DFT results

When gaseous InC6H16NO in the saturated vapor over solid In2(C2H6NO)2(Et)4 (C2H6NO has SMILES NCC[O-]) (molecular solid, space group: P21/c, formula units per primitive cell: 2, packing: hypothetical, from the Al analog) is calculated with PBE0-D4//rev-vdW-DF2 (remark: the same calculation in rev-vdW-DF2 missed its lab check on differences between like compounds; melting and decomposition are ignored; this method overstates metal-organics' vapor pressures, on average over tenfold), the gas-phase mole fraction at the 1 Torr saturation temperature is 0.00028.
We ran PBE0-D4//rev-vdW-DF2 on gaseous WC4F6O4 in the saturated vapor over solid W2(O2CCF3)4 (molecules joined by long bonds, space group P-1, 1 formula unit per primitive cell, hypothetical packing copied from the Mo analogue) (remark: the same calculation in rev-vdW-DF2 missed its lab check on differences between like compounds; melting and decomposition are ignored; this method overstates metal-organics' vapor pressures, on average over tenfold; a very soft mode may overstate the entropy and pressure) and found that its gas-phase mole fraction at the 1 Torr saturation temperature is 9.4e-35.
We ran PBE0-D4//rev-vdW-DF2 on gaseous Pt2(CO)2Cl4 in the saturated vapor over solid Pt2(CO)2Cl4 (molecular crystal, space group P42/m, 2 formula units per primitive cell) (remark: the same calculation in rev-vdW-DF2 missed its lab check on differences between like compounds; melting and decomposition are ignored; this method overstates metal-organics' vapor pressures, on average over tenfold) and found that its gas-phase mole fraction at the 1 Torr saturation temperature is 1.
When gaseous GaC7H16N in the saturated vapor over solid Ga2(C5H10N)2(Me)4 (C5H10N has SMILES [NH-]C1CCCC1) (molecular crystal, space group P21, hypothetical packing copied from the Al analogue) is calculated with rev-vdW-DF2 (remark: this method missed its lab check on differences between like compounds; melting and decomposition are ignored; this method overstates metal-organics' vapor pressures, on average over tenfold; this functional's sublimation energies depend on the pseudopotentials), the gas-phase mole fraction at the 1 Torr saturation temperature is 0.00014.
We ran r²SCAN-D4//rev-vdW-DF2 on gaseous GaC6H16NO in the saturated vapor over solid Ga2(C2H6NO)2(Et)4 (C2H6NO has SMILES NCC[O-]) (molecular crystal, space group P21/c, 2 formula units per primitive cell, hypothetical packing copied from the Al analogue) (remark: the same calculation in rev-vdW-DF2 missed its lab check on differences between like compounds; melting and decomposition are ignored; this method overstates metal-organics' vapor pressures, on average over tenfold; the molecule's bonding changes as it leaves the crystal) and found that its gas-phase mole fraction at the 1 Torr saturation temperature is 0.11.
We ran rev-vdW-DF2 on gaseous ErC14H19O in the saturated vapor over solid Er2(OtBu)2(C5H5)4 (crystal of discrete molecules packed in P21/c, 2 f.u. in the primitive cell) (remark: this method missed its lab check on differences between like compounds; melting and decomposition are ignored; this method overstates metal-organics' vapor pressures, on average over tenfold; a very soft mode may overstate the entropy and pressure; this functional's sublimation energies depend on the pseudopotentials) and found that its gas-phase mole fraction at the 1 Torr saturation temperature is 0.98.
We ran r²SCAN+rVV10//rev-vdW-DF2 on gaseous Ti2(OiPr)4Cl4 in the saturated vapor over solid Ti2(OiPr)4Cl4 (molecular crystal, space group P21/c, 2 formula units per primitive cell) (remark: the same calculation in rev-vdW-DF2 missed its lab check on differences between like compounds; melting and decomposition are ignored; a very soft mode may overstate the entropy and pressure) and found that its gas-phase mole fraction at the 1 Torr saturation temperature is 1.4e-05.